When SiH2Cl adsorbed on Ru/Si-terminated CsCl-type RuSi(110) precovered with 7.2 Cl per nm² (simulation cell of 0.97 nm² in the surface plane) is calculated with rev-vdW-DF2, the nearest-neighbour Si_ads–Ru_surf distance is 2.42 Å, the shortest Si(adsorbate)–Si(surface) bond length is 2.65 Å, the nearest-neighbour H_ads–Ru_surf distance is 1.68 Å, the length of the longest Si-H bond within the adsorbed species is 1.75 Å and the Si–Cl bond length in the adsorbate is 2.07 Å.